Simulation summary

compound	symmetry	method	result
InGaS₃	R32, rhombohedral	PET-MAD-S 1.6+D3(BJ) (machine-learned potential)	volume 20 Å³ per atom
SnGe₂N₄	P2₁/m, monoclinic	SevenNet-l3i5 (machine-learned potential)	lowest optical phonon at the zone centre (negative if imaginary) 75.44 cm⁻¹